First-principles data

[ωB97M-V//ωB97X-D3(BJ)] the gas-phase dissociation Cr(CO)5(NH3) → Cr(CO)5 + NH3 (remark: not checked against measurements): ΔE_diss(0 K) = 1.14 eV
[CCSD(T)//ωB97X-D3(BJ)] gas-phase dissociation BMe2(NEt2) → BMe(NEt2) + CH3 (remark: not checked against measurements): ΔE_diss(0 K) = 4.35 eV
[CCSD(T)//ωB97X-D3(BJ)] removal of one fluorine atom from an isolated WOF4(AsH3) molecule to leave WOF3(AsH3) (remark: not checked against measurements; some of this molecule's thresholds have a large triples correction): ΔE_diss(0 K) = 5.12 eV
[r2SCAN-D4//ωB97X-D3(BJ)] dissociation of hexafluoroacetylacetonate from GaCl2(hfac) in the gas phase, hfac: hexafluoroacetylacetonato (remark: not checked against measurements): ΔE_diss(0 K) = 4.32 eV
[CCSD(T)//ωB97X-D3(BJ)] gas-phase dissociation SiMe2Ph → SiMePh + CH3 (remark: not checked against measurements): ΔE_diss(0 K) = 2.60 eV
[B2GP-PLYP-D3(BJ)//ωB97X-D3(BJ)] gas-phase dissociation Co(vtms)(CO)(NO) → Co(CO)(NO) + SiMe3(vinyl), vtms: vinyltrimethylsilane (remark: not checked against measurements): ΔE_diss(0 K) = 1.50 eV
[ωB97M-V//ωB97X-D3(BJ)] the gas-phase dissociation MgCl(NEtMe) → MgCl + NEtMe (remark: not checked against measurements): ΔE_diss(0 K) = 2.96 eV
[B2GP-PLYP-D3(BJ)//ωB97X-D3(BJ)] removal of C6H6 from gaseous Cr(C6H6)(CO)3 to leave Cr(CO)3 (remark: not checked against measurements; the double hybrid and the other functionals disagree; a ground state's spin is unsure): ΔE_diss(0 K) = 4.54 eV
[r2SCAN-D4//ωB97X-D3(BJ)] gas-phase dissociation AsMe2(NHtBu) → AsMe(NHtBu) + CH3 (remark: not checked against measurements): ΔE_diss(0 K) = 2.35 eV
[CCSD(T)//ωB97X-D3(BJ)] gas-phase dissociation CoCl2(NHMe2) → CoCl2 + HNMe2 (remark: not checked against measurements): ΔE_diss(0 K) = 1.46 eV
[CCSD(T)//ωB97X-D3(BJ)] gas-phase dissociation Mn(MeCp)(CO) → Mn(MeCp) + CO (remark: not checked against measurements; spin-contaminated): ΔE_diss(0 K) = 0.47 eV
[PBE0-D3(BJ)//ωB97X-D3(BJ)] gas-phase dissociation LaCp2(SiH3) → LaCp2 + SiH3 (remark: not checked against measurements): ΔE_diss(0 K) = 2.53 eV
[r2SCAN-D4//ωB97X-D3(BJ)] the gas-phase dissociation YCp2Br → YCpBr + Cp (remark: not checked against measurements): ΔE_diss(0 K) = 4.40 eV
[PBE0-D3(BJ)//ωB97X-D3(BJ)] gas-phase dissociation YEt2(OH) → YEt2 + OH (remark: not checked against measurements): ΔE_diss(0 K) = 5.34 eV
[CCSD(T)//ωB97X-D3(BJ)] the gas-phase dissociation CuCp(PH3) → CuCp + PH3 (remark: not checked against measurements): ΔE_diss(0 K) = 1.90 eV
[B2GP-PLYP-D3(BJ)//ωB97X-D3(BJ)] gas-phase dissociation W(CO)4(NCMe) → W(CO)4 + MeCN, NCMe: acetonitrile (remark: not checked against measurements): ΔE_diss(0 K) = 1.66 eV